First-principles data

| formula | space group | system | method | volume [Å³ per atom] |
|---|---|---|---|---|
| Pt2Al | I4/mmm | - | BLYP | 15.8 |
| arsenopyrite-type FeAsTe | - | uniaxial [010] strain of -2% | HSE06 hybrid DFT | 17.4 |